DFT results

[r2SCAN+rVV10] monoclinic C8H10O8P2U in P2_1/c: shear modulus μ = 14.1 GPa, modulus of elasticity = 34.4 GPa, Poisson's ratio = 0.22, ρ = 2.87 g/cm^3, modulus of hydrostatic compression = 16.0 GPa, universal anisotropy factor AU = 2.7